First-principles data

Interstitial Fe in Mo2C in Pbcn was studied in optB86b-vdW on r²SCAN geometries, where its atomic magnetic moment of iron equals 0.3 μ_B. Within DD-PBE0 on HSE06 geometries, the Li_{Zn}–Mg_{Zn} center in wurtzite zinc oxide (spin-1/2 center with charge 0, near-Cs symmetry) is found to have a summed spin population Σρ(Li) of 0.00 electrons, a summed spin population Σρ(Mg) of 0.00 electrons, a summed spin population Σρ(O) of 0.96 electrons and a summed spin population Σρ(Zn) of 0.04 electrons. AlCpCl2 adsorbed on Al-terminated D023-ZrAl3(110) was studied in optB88-vdW//rev-vdW-DF2 (remark: the same calculation in rev-vdW-DF2 missed its lab check), where its surface binding energy of the adsorbate, Eb (negative if bound) equals -2.33 eV and its formation energy relative to Al(s), CH4(g), HCl(g) and H2(g) equals 1.09 eV. Within DFT (r2SCAN), the Ge_{Ga}–P_{N} center in wurtzite gallium nitride (charge +1, Cs symmetry, atom: the defect's P, with 1 Ge and 3 Ga as neighbours) is found to have an ωE (stiffest axis, all other atoms clamped) of 457 cm⁻¹, an Einstein-oscillator wavenumber ν̃_E for one atom vibrating along its second-stiffest axis in an otherwise rigid lattice of 437 cm⁻¹ and an Einstein wavenumber along the softest principal axis (all other atoms fixed) of 429 cm⁻¹. Within LAK on r²SCAN geometries, an O atom (bonded to 3 In and 1 Zn; 3.03 Å from the defect) at an O vacancy (charge +2; the missing O was bonded to 3 In and 1 Zn; nearest metals Zn at 1.3 Å, In at 2.3 Å, In at 2.4 Å, In at 2.9 Å and Zn at 3.2 Å) in amorphous In-Zn mixed oxide with a molar In-to-Zn ratio of 5:1 (remark: such values missed their lab check; a learned potential made the glass; includes a lasting rearrangement of the glass) is found to have a ¹⁷O C_Q of -1.41 MHz. Within harmonic transition-state theory on r²SCAN+rVV10//rev-vdW-DF2, SiH3CH3* → SiH2CH3* + H* on Cl-precovered, Si-terminated tetragonal WSi2(112) (8.0 Cl/nm²) (surface cell area 1.24 nm²) (remark: the same calculation in rev-vdW-DF2 missed its lab check on clean surfaces' barriers; the surface itself rearranges; the layer rearranges into a lower form than its reference; the layer has a lower arrangement that the search missed; counts from the reactant's rearranged layer; the top may be too high, as its layer is in a higher form than the reactant's; may include a further rebuilding of the surface) is found to have a log10 of the forward rate coefficient in s⁻¹ at 200 °C of -7.8, a log10 of the forward rate coefficient in s⁻¹ at 300 °C of -4.5 and a log10 of the forward rate coefficient in s⁻¹ at 400 °C of -2.1. Within PBEsol on r²SCAN geometries, the recoil ejection of AlO from the surface of initially bare Al(111), then modified (added O: 3.6 per nm²) (kick along the outward normal to the group AlO as a whole with ligands that it shared with its neighbours, which has 6 Al-Al, 1 Al-O and 2 O-Al bonds to the surface and whose Al lies 0.61 Å below the highest atom, 0.83 nm² cell at 0 K) (remark: the same calculation in r2SCAN missed its lab check on differences between elements' cohesive energies) is found to have a single-point removal energy of neutral AlO with no geometry optimization of 7.75 eV. Within DFT (r2SCAN), polar orthorhombic (Pca21) Hf0.5Zr0.5O2 with Sr on 3.12% of the cation sites and W on 3.12% of the cation sites (stress-free, one quasi-random Hf15Zr15SrWO64 cell) (remark: not checked against measurements) is found to have a bulk modulus (Voigt–Reuss–Hill average) of 186 GPa and a Hill-averaged shear modulus of 102 GPa.